Computed values

When CaSc₂I₆ (calcium scandium iodide) (space group P312, trigonal) is calculated with r2SCAN+rVV10, the formation enthalpy is -1.44 eV/atom.

We ran DFT (LDA) on intermetallic Zr₃Cu₂ (space group I4/mmm, tetragonal) and found that its volume per atom is 17.4 Å^3/atom.

We ran DFT-r2SCAN on NaVO₃ (sodium vanadium oxide) (space group R-3, rhombohedral) and found that its high-frequency dielectric constant ε_∞ is 4.42, its min ω_opt(Γ) is 179 cm⁻¹, its ω_max(Γ) with LO–TO splitting is 880 cm⁻¹, its ω_min of the polar optical modes is 179 cm⁻¹ and its static birefringence is 2.89.

When spinel CdIn₂Se₄ (space group Fd-3m, cubic) is calculated with r2SCAN+rVV10, averaged at 300 K, the average effective mass of holes is 1.07 mₑ.

We ran DFT-PBEsol on intermetallic Hf₂ReOs (space group Fm-3m, cubic) and found that its total magnetic moment per atom is 0.00 μB per atom.

We ran DFT-r2SCAN on MgIn₂F₄ (magnesium indium fluoride) (space group I4/mmm, tetragonal) and found that its formation enthalpy is -2.60 eV/atom.

We ran DFT-HSE06 on Ag₃AuI₄ (silver gold iodide) (space group P-43m, cubic) and found that its calculated E_g (direct) is 1.97 eV.

When Te₂ICl (space group C2/m, monoclinic) is calculated with derived from a calculation of effective masses (r2SCAN on HSE06+D3's structure, without spin-orbit coupling), the electron–hole directional contrast (r2SCAN) is 26.6.